Calculated properties

SG4 predicts that ordered Hg0.5Cd0.5S0.5Te0.5 (R3m) ((0001) biaxial strain, ε = -1%) has an atomic volume of 29.3 Å³/atom.
optPBE-vdW predicts that Ni5CuP (P4/mmm) has an atomic volume of 11.6 Å³/atom.
GGA-PBEsol predicts that Ca3SnHf2O9 (P4/mmm) (at 1.5 gigapascals) has an atomic volume of 13.2 Å³/atom.
GGA-PBEsol gives Sc3C2Ge (P63/mmc) (-2.25% biaxial strain in the (11-20) plane) an atomic volume of 14.8 Å³/atom.